tetragonal CdCo2SiO5 (P4/nmm, tetragonal) by PBE+U => maximum spin magnetic moment on a single atom 2.730 μ_B
cubic Ba2ZnReO6 (Fm-3m, cubic) by PBEsol => maximum spin magnetic moment on a single atom 0.380 μ_B
orthorhombic BaNiF4 (Cmc21, orthorhombic), uniaxial [100] strain of +1.5% by LAK => maximum spin magnetic moment on a single atom 1.784 μ_B; vs lab value: unstrained BaNiF4 (orthorhombic, Cmc21): ordered moment = 1.96 μB (for Ni, 4.2 K)
cubic Fe2Pd5Cu3B2 (F-43m, cubic) by PBE => maximum spin magnetic moment on a single atom 2.540 μ_B
MnGeS2 (C2/m), -1.5% biaxial strain in the (001) plane by WC => maximum spin magnetic moment on a single atom 4.107 μ_B
tetragonal RbFeF4 (P4/mmm, tetragonal), biaxial ε∥ = +1%, (001) plane by r²SCAN (remark: doubtful: the result may have an error that comes from the set-up or the analysis) => maximum spin magnetic moment on a single atom 3.939 μ_B
La2CoO4 (Cmce), started as Cmc21 by PBEsol => maximum spin magnetic moment on a single atom 1.458 μ_B, energy per atom referenced to the I4/mmm structure -2.07 meV atom⁻¹; vs lab value: ordered moment = 2.9 μB (for Co)
rhombohedral LaCrO3 by PBE => maximum spin magnetic moment on a single atom 2.755 μ_B; vs lab value: LaCrO3 (perovskite, Pnma): ordered moment = 2.8 μB (for Cr)
monoclinic MnCl2 (C2/m, monoclinic) by r2SCAN+rVV10 => maximum spin magnetic moment on a single atom 4.437 μ_B
orthorhombic CoGaSn2 (Cmce, orthorhombic) by PBE => maximum spin magnetic moment on a single atom 0.000 μ_B
NdLaI4, freestanding sheet by HSEsol => maximum spin magnetic moment on a single atom 3.481 μ_B
trigonal SnReS3Se (P3m1, trigonal), external pressure of 1.5 GPa by HSEsol => maximum spin magnetic moment on a single atom 2.005 μ_B
thortveitite-type Mn2P2O7, biaxial ε∥ = -1%, (100) plane by r²SCAN => maximum spin magnetic moment on a single atom 4.566 μ_B
monoclinic MnVFeO4 (C2/c, monoclinic) by PBE+U => maximum spin magnetic moment on a single atom 3.900 μ_B
trigonal Cd5MnS5Se (P3m1, trigonal), external pressure of 0.5 GPa by PBE => maximum spin magnetic moment on a single atom 4.213 μ_B
CsCl-type GdAu, external pressure of 4 GPa by LDA => maximum spin magnetic moment on a single atom 6.904 μ_B
tetragonal Ti3VO8 (P-4m2, tetragonal), uniaxial [001] strain of -1.5% by LDA => maximum spin magnetic moment on a single atom 1.001 μ_B
monoclinic NiP2GeSe6 (C2, monoclinic), constrained to the NiP2SnSe6 lattice by rev-vdW-DF2 => maximum spin magnetic moment on a single atom 1.097 μ_B
orthorhombic ZrMn2Fe4Al6 (Immm, orthorhombic) by PBE => maximum spin magnetic moment on a single atom 2.360 μ_B
SbFeO2F2 (C2/c) by SCAN => maximum spin magnetic moment on a single atom 4.144 μ_B
rhombohedral MnZrO3 (R-3, rhombohedral), uniaxial [1-100] strain of +1.6% by PBEsol => maximum spin magnetic moment on a single atom 4.382 μ_B, strain energy Es 1.416 meV atom⁻¹, uniaxial tensile stress (negative in compression) 2.488 GPa
tetragonal LaCr4Fe5Ge4 (I4/mcm, tetragonal) by PBE => maximum spin magnetic moment on a single atom 1.870 μ_B
tetragonal Ge2CoZnS4 (P4/mmm, tetragonal) by PBEsol (remark: doubtful) => maximum spin magnetic moment on a single atom 0.879 μ_B
trigonal LiMoP2O8 (P3, trigonal) by PBEsol => maximum spin magnetic moment on a single atom 0.545 μ_B
hexagonal TiReS2Se2 (P-6m2, hexagonal), biaxial ε∥ = -1.5%, (0001) plane by PBE+D3(BJ) (remark: doubtful) => maximum spin magnetic moment on a single atom 0.262 μ_B
rhombohedral Fe2BiAsO6 (R3, rhombohedral), magnetic ordering: ferromagnetic by PBE+U => maximum spin magnetic moment on a single atom 4.230 μ_B
LiNbO3-type MnSnO3, biaxial ε∥ = -4.5%, (0001) plane by PBE => maximum spin magnetic moment on a single atom 4.157 μ_B, strain energy Es 45.56 meV atom⁻¹, average in-plane stress (tensile positive) -13.20 GPa
monoclinic Ca2NiNbO6 (P21/m, monoclinic) by r²SCAN => maximum spin magnetic moment on a single atom 1.110 μ_B
rhombohedral Ca3VRhO6 (R-3c, rhombohedral) by r²SCAN => maximum spin magnetic moment on a single atom 1.840 μ_B
rhombohedral Rb2Pd3CrO6 (R-3m, rhombohedral) by r²SCAN => maximum spin magnetic moment on a single atom 2.770 μ_B
hexagonal Gd2Rh9B6 (P6/mmm, hexagonal) by PBE+U => maximum spin magnetic moment on a single atom 6.900 μ_B
trigonal NaMnAlF6 (P321, trigonal) by PBE+U => maximum spin magnetic moment on a single atom 4.700 μ_B